orthorhombic Co2 Mo1 Nb1 Si2 (Pmn2_1) by r2SCAN meta-GGA (remark: doubtful: the average over energy may be far from the value at the Fermi level itself, and can even change the other way) => density of states within about 0.4 eV of the Fermi energy 0.589 states/eV per atom